Simulation summary

* GaN(0001), with three Cl for every four top Ga atoms, one impact of a neutral 25 eV Ar atom, incident along the normal, on a line that passes 1.42 Å from Cl 1.8 Å above the top and 0.16 Å from Ga 0.1 Å below the top, slab at 0 K: r²SCAN molecular dynamics (remark: one trajectory, not a mean) kinetic energy of the remaining atoms at the end of the simulation (458 fs) 6.52 eV, final potential energy gain after 458 fs 8.82 eV, cumulative energy removed by heat-bath damping at the end of the run (t = 458 fs) 6.54 eV
* non-crystalline HfO$_2$ layer over a non-crystalline InGaZnO$_4$ underlayer, O atom (bonded to 3 Hf at 1.97 to 2.26 Å; 5.7 Å into the amorphous HfO2 from the interface) in a stack: HSE06 ΔSCF (remark: atoms' shifts narrowly missed their lab check; one small model of the interface) ΔE$_B$(O 1s) referenced to the average line position inside the a-HfO$_2$ layer -0.36 eV
* decomposition of CH$_3$CH$_2$I* to CH$_2$CH$_2$I* + H* over Ir(111) in the presence of coadsorbed cyclopentadienyl (Cp) at 1.9 nm⁻², supercell area of 1.61 nm²: RPBE//rev-vdW-DF2 (remark: not checked against measurements; the layer has a lower arrangement that the search missed) reaction energy E$_{rxn}$, non-interacting separate adsorbates 0.31 eV
* h-boron nitride, oxygen atom occupying a nitrogen lattice site adjacent to an oxygen atom occupying a nitrogen lattice site, at the measured lattice, charge +1, spin 1/2, about Cs symmetry, nucleus: N with 3 B at 1.45 Å, 3.9 Å from the atom with the most spin, mean of 2 alike: HSE06 hybrid DFT isotropic part of the nitrogen-14 hyperfine tensor 0.61 MHz, axial part b of the ¹⁴N hyperfine interaction (A∥ = a$_{iso}$ + 2b) 0.17 MHz, quadrupolar coupling constant C$_Q$ for nitrogen-14 -0.05 MHz, N↑ − N↓ in the atom's Voronoi cell 0.002 electrons, PAW-sphere p spin population of the atom 0.001 electrons
* metallic rhodium in Fm$\bar{3}$m, cleavage fracture on a (111) plane decorated with Bi_Rh substitutional defects, 4.0 Bi atoms/nm² (1 per 4 primitive surface cells), charge-neutral supercell, cleaved between atomic layers 2.19 Å apart: r²SCAN+rVV10 on r²SCAN geometries (remark: not checked against measurements) rigid ΔW$_{sep}$ per Bi atom (doped minus pure crystal) -1.84 eV, ideal cleavage strength (rigid separation, estimated at the opening where the r2SCAN stress peaks) 28.1 GPa, relative change in peak traction compared with the pure crystal, estimated at the r2SCAN peak opening -24.3 %
* cubic yttrium(III) oxide, silicon atom occupying an yttrium lattice site adjacent to a zirconium atom occupying an yttrium lattice site, charge +1, spin 1/2, on the Y site with 6 O at a mean 2.28 Å and the Y site with 6 O at a mean 2.28 Å, about C1 symmetry, nucleus: Zr with 6 O at 2.05 to 2.76 Å, part of the defect and with the most spin: HSE06 hybrid DFT (remark: not checked against measurements; this charge is never the stable one) ⁹¹Zr quadrupole coupling constant C$_Q$ -51.7 MHz, EFG asymmetry (V$_{xx}$ − V$_{yy}$)/V$_{zz}$ 0.85
* Ge(111), with one H on each top Ge atom, etch step (*Ge)GeF3 + HF(g) + H2O(g) → *GeH + GeF4(g) + H2O(g) (HF breaking the last Ge-Ge back bond, with H2O as the proton's relay; once the site has reacted with 2 HF), 1.25 nm² cell: HSE06-D3(BJ)//r²SCAN+rVV10 (remark: r2SCAN+rVV10 missed its lab check on barriers; a barrierless path may exist; a better way to the gas may need less; a lower path may exist; other bonds change too; the product probably lies well above its usual form) overall E$_a$ (max. rise from any state to a later one, incl. desorption) 2.27 eV
* amorphous 1:3:2 indium-gallium-zinc oxide, In atom (with a share of the trapped electrons; neighbours O at 2.11, 2.22, 2.35, 2.45 and 2.49 Å; nearest metal In at 2.74 Å; 5.95 Å from the defect) at interstitial H (charge -1; as a hydroxyl; nearest metals Ga at 2.3 Å, Zn at 2.5 Å, Zn at 3.0 Å, In at 3.2 Å and Zn at 3.4 Å): LAK on r²SCAN geometries (remark: such values missed their lab check, which had only other elements; a learned potential made the glass; metals trap two of the electrons, and in HSE06 such forms are almost never as stable as charge +1) QCC C_Q for In-115 -432 MHz, electric-field-gradient (EFG) asymmetry η 0.73